First-principles data

We ran DFT-PBEsol on Ni3 Pt5 Si8 (Pm, No. 6) and found that its density of electronic states g(E) within roughly 0.4 eV on either side of the Fermi level is 0.265 states/eV per atom.
We ran DFT (LDA) on a Sc atom occupying a Ta lattice site in ordered Ta0.5Nb0.5MoC (P3m1, No. 156) (1 out of 4) and found that its density of electronic states g(E) within roughly 0.4 eV on either side of the Fermi level is 0.406 states/eV per atom.
When an Au atom occupying a Cu lattice site in Cu2 La1 Y1 (Fm-3m, No. 225) (1 out of 16) is calculated with r2SCAN+rVV10+SOC, the density of electronic states g(E) within roughly 0.4 eV on either side of the Fermi level is 0.744 states/eV per atom.
We ran DFT-PBEsol on Si substituting for Sn in delta-AuSn (P63/mmc) (4.17% Si) (remark: doubtful) and found that its density of electronic states g(E) within roughly 0.4 eV on either side of the Fermi level is 0.422 states/eV per atom.
We ran DFT-r2SCAN on MgLa2Al (P4/mmm) and found that its density of electronic states g(E) within roughly 0.4 eV on either side of the Fermi level is 0.762 states/eV per atom.
We ran r2SCAN+rVV10 on a Re atom occupying a Ni lattice site in L10 NiFe (6.25% Re-doped) (remark: doubtful) and found that its density of electronic states g(E) within roughly 0.4 eV on either side of the Fermi level is 0.647 states/eV per atom, its spin polarisation near the Fermi level is -45.92 %, its total magnetization of the cell is 53.39 μ_B and its maximum spin magnetic moment on a single atom is 2.926 μ_B.
We ran DFT-r2SCAN on Fe1 Mn1 Pt2 (Cmmm, No. 65) and found that its density of electronic states g(E) within roughly 0.4 eV on either side of the Fermi level is 0.526 states/eV per atom, its spin polarisation near the Fermi level is -49.63 %, its G_Hill is 71.24 GPa, its Young's modulus E in the Hill approximation is 190.6 GPa, its maximum spin magnetic moment on a single atom is 4.095 μ_B and its Voigt-Reuss-Hill Poisson ratio ν_VRH is 0.338.
We ran MVS on Nb1 S6 Sn1 Te2 Zr2 (Cm, No. 8) and found that its density of electronic states g(E) within roughly 0.4 eV on either side of the Fermi level is 0.250 states/eV per atom.
When Sr3InO (Pm-3m) is calculated with vdW-DF3-opt2, the density of electronic states g(E) within roughly 0.4 eV on either side of the Fermi level is 0.685 states/eV per atom.
When V3Mo8 (C2/m) is calculated with DFT-r2SCAN, the density of electronic states g(E) within roughly 0.4 eV on either side of the Fermi level is 0.542 states/eV per atom.
When ordered In3Te1.5Se0.5S2 (P1, No. 1) is calculated with DFT-r2SCAN, the density of electronic states g(E) within roughly 0.4 eV on either side of the Fermi level is 0.215 states/eV per atom and the energy of mixing ΔE_mix (reference states: In3Se2S2 and In3Te2S2, both in space group C2/m) is 3.227 meV/atom.
We ran r2SCAN+rVV10 on a W atom occupying a Ti lattice site in C4 Nb5 Ta2 Ti1 (P3m1, No. 156) (1 out of 4) and found that its density of electronic states g(E) within roughly 0.4 eV on either side of the Fermi level is 0.410 states/eV per atom.
When a neutral N interstitial in Al1 In3 N3 P1 (P3m1, No. 156) (cell size N_atoms = 32) is calculated with DFT-r2SCAN, the density of electronic states g(E) within roughly 0.4 eV on either side of the Fermi level is 0.124 states/eV per atom.
When a Be atom occupying an Al lattice site in B8 AlAs (1 out of 18) is calculated with SCAN+rVV10, the density of electronic states g(E) within roughly 0.4 eV on either side of the Fermi level is 0.240 states/eV per atom.
When a neutral Nb-on-W antisite in Nb6WAl (Pm-3) (32-atom cell) is calculated with r2SCAN+D3(BJ), the density of electronic states g(E) within roughly 0.4 eV on either side of the Fermi level is 0.802 states/eV per atom.
When Ge substituting for Ga (site 1 of 3) in Ca3Ga5 (P21/m) (1 in 20) is calculated with DFT-r2SCAN, the density of electronic states g(E) within roughly 0.4 eV on either side of the Fermi level is 0.264 states/eV per atom.
When a Li atom occupying an Ag lattice site (next to 3 Ag, 12 Au and 1 Sr) in Ag3 Au8 Sr1 (Cm, No. 8) (1 out of 9) is calculated with DFT-HSE06, the density of electronic states g(E) within roughly 0.4 eV on either side of the Fermi level is 0.212 states/eV per atom.
We ran DFT-PBEsol on Ga1 Ge1 Ru6 (P-6m2, No. 187) (remark: doubtful: the average over energy may be far from the value at the Fermi level itself, and can even change the other way) and found that its density of electronic states g(E) within roughly 0.4 eV on either side of the Fermi level is 1.310 states/eV per atom.
When Ba1 P1 Pd2 Sb1 (I4/mmm, No. 139) is calculated with OFR2, the density of electronic states g(E) within roughly 0.4 eV on either side of the Fermi level is 0.440 states/eV per atom.
When O substituting for N (site 2 of 2) in Mo4N3 (Imm2) (11.1% O) is calculated with r2SCAN+D3(BJ), the density of electronic states g(E) within roughly 0.4 eV on either side of the Fermi level is 0.406 states/eV per atom.
When a neutral O interstitial in CaMgIn (I4/mmm) (30-atom cell) is calculated with HISS, the density of electronic states g(E) within roughly 0.4 eV on either side of the Fermi level is 0.503 states/eV per atom.
When an As atom occupying a Sn lattice site in Cu4 Sb1 Sn1 (F-43m, No. 216) (1 out of 4) is calculated with DFT-PBEsol, the density of electronic states g(E) within roughly 0.4 eV on either side of the Fermi level is 0.341 states/eV per atom.
When a neutral Rh-on-Sn antisite (7-fold site) in Rh3Sn7 (Im-3m) (40-atom cell) is calculated with r2SCAN+D3(BJ)-ATM, the density of electronic states g(E) within roughly 0.4 eV on either side of the Fermi level is 0.356 states/eV per atom.
When cubic ReO3 is calculated with DFT-PBEsol, the density of electronic states g(E) within roughly 0.4 eV on either side of the Fermi level is 0.214 states/eV per atom.
When a Bi atom occupying a Se lattice site (site 3 of 4) in Ru1 Se8 Ta3 (Cm, No. 8) (1 out of 16) is calculated with DFT-r2SCAN (remark: doubtful: the cells may differ in a second way, such as a distortion that only some of them made, so their differences needn't come from the stated change), the density of electronic states g(E) within roughly 0.4 eV on either side of the Fermi level is 0.353 states/eV per atom.
When Zr substituting for Sc (4-fold site) in Sc8CS4 (R-3m) (3.12% Zr) is calculated with DFT-PBEsol, the density of electronic states g(E) within roughly 0.4 eV on either side of the Fermi level is 0.550 states/eV per atom.
When an Ag atom occupying an In lattice site (8-fold site) in In3 Ir1 (P42/mnm, No. 136) (1 out of 24) is calculated with DFT-HSE06, the density of electronic states g(E) within roughly 0.4 eV on either side of the Fermi level is 0.271 states/eV per atom.
We ran r2SCAN+rVV10 on a Cr atom occupying a Fe lattice site (next to 2 Co, 4 Fe, 2 Ni and 4 Pt) in Co3 Fe6 Ni3 Pt4 (Cmmm, No. 65) (1 out of 12) and found that its density of electronic states g(E) within roughly 0.4 eV on either side of the Fermi level is 0.617 states/eV per atom, its spin polarisation near the Fermi level is -41.56 %, its total magnetization of the cell is 55.46 μ_B and its maximum spin magnetic moment on a single atom is 3.228 μ_B.
We ran DFT (LDA) on a Cl atom occupying a S lattice site in S1 Zr3 (Cmcm, No. 63) (1 out of 6) and found that its density of electronic states g(E) within roughly 0.4 eV on either side of the Fermi level is 0.759 states/eV per atom.
When a neutral Ge interstitial in Y2Pt4Al3Ge (P-4m2) (30-atom cell) is calculated with DFT-r2SCAN, the density of electronic states g(E) within roughly 0.4 eV on either side of the Fermi level is 0.433 states/eV per atom.
When a neutral H interstitial in Cu2 Ge1 Te3 (Cc, No. 9) (cell size N_atoms = 36) is calculated with DFT-HSE06, the density of electronic states g(E) within roughly 0.4 eV on either side of the Fermi level is 0.192 states/eV per atom.
We ran MS2 on Ba2NbSnO6 (Fm-3m) and found that its density of electronic states g(E) within roughly 0.4 eV on either side of the Fermi level is 0.190 states/eV per atom.